Calculated properties

[LC-ωPBE-D3(BJ)/SMD//B3LYP-D4 with no outer waters] complex formation equilibrium [Bi(NH3)2(H2O)6]³⁺ + NH3 ⇄ [Bi(NH3)3(H2O)3]³⁺ + 3 H2O in aqueous medium (remark: the same calculation in ωB97M-V/SMD missed its lab check; the method's mean absolute error on like measurements is 8.8 log units): lg K for complex formation at 25 °C = 7.6
[transition-state theory on r²SCAN+rVV10] α-cristobalite SiO2(101) surface with 4.9 Cl atoms per nm², reaction HfCl4 → HfCl3* + Cl* (opening one of the surface's Si-O bonds), 1.63 nm² cell, gas at 10 Pa (remark: this method missed its lab check on sticking probabilities): Arrhenius activation energy of the surface reaction starting from the adsorbed state at 250 °C = 2.42 eV, log10 of the attempt frequency for reaction from the adsorbed state in s⁻¹ at 250 °C = 11.6, log10 of the rate constant from the adsorbed state in s⁻¹ at 250 °C = -11.8, log10 of the rate constant of the reverse reaction in s⁻¹ at 250 °C = 7.0, log10 of the one-way (forward) rate per site in s⁻¹ at 250 °C, with no reverse reaction = -21.6
[RPBE on rescaled PBEsol geometries] cobalt [#225], unsupported (111) film with a thickness of 1.4 nm, made, 7 atomic layers, 300 K, current along [1-21] (remark: not checked against measurements): ballistic conductance per unit width at E − EF = -0.2 eV = 20.9 G₀/nm, ballistic conductance per unit width at E − EF = -0.1 eV = 20.3 G₀/nm, ballistic conductance per unit width at E − EF = +0.1 eV = 22.5 G₀/nm, ballistic conductance per unit width at E − EF = +0.2 eV = 23.7 G₀/nm
[PBE0-D3(BJ)//ωB97X-D3(BJ)] gas-phase ion-pair formation e⁻ + SnMe2(OMe) → SnMe2⁺ + OCH3⁻ + e⁻ (remark: not checked against measurements): thermochemical threshold at 0 K = 8.35 eV
[r²SCAN+rVV10] Ca-Ti co-doped wurtzite AlN with 8.33% Ca and 8.33% Ti on the cation sites, (0001) film at +1% biaxial strain, one quasi-random Al40Ca4Ti4N48 cell: Al effective coordination number = 3.9, mean interatomic distance from Al to its bonded neighbors = 1.904 Å, Ca effective coordination number = 4.0, mean interatomic distance from Ca to its bonded neighbors = 2.252 Å, Ti effective coordination number = 4.0, mean interatomic distance from Ti to its bonded neighbors = 1.945 Å
[r2SCAN] missing-atom defect in the (321) surface of a bcc Mo crystal, ideal cut (remark: not checked against measurements): Vineyard attempt frequency along [-111] = 24 THz, modulus of the imaginary normal-mode frequency at the saddle-point configuration, jump along [-111] = 2.4 THz
[LAK] CeMg2Si2-type Pd2BaAs2, r2SCAN structure: ballistic conductance per unit area across the (001) plane = 0.259 ×10¹⁵ S/m², ballistic conductance per unit area across the (100) plane = 0.320 ×10¹⁵ S/m², ballistic conductance per unit area across the (110) plane = 0.393 ×10¹⁵ S/m², ballistic conductance per unit area across the (101) plane = 0.325 ×10¹⁵ S/m², ballistic conductance per unit area across the (111) plane = 0.365 ×10¹⁵ S/m²
[scalar-relativistic PBE0] neutral Te atom interacting with a neutral Ir atom in vacuum, lowest electronic state found, spin-unrestricted (remark: unlike r2SCAN's): net number of unpaired electrons at 0.6 Å = 3